First-principles data

| Formula | Space group | System | Theory | r2SCAN BTE lattice thermal conductivity along c at 60 K [W/(m·K)] |
|---|---|---|---|---|
| α-ZnP2O6 | - | temperature: 60 | r2SCAN | 42.06 |
| Rb2SiS3 | C2/m | temperature: 60 | r2SCAN | 2.54 |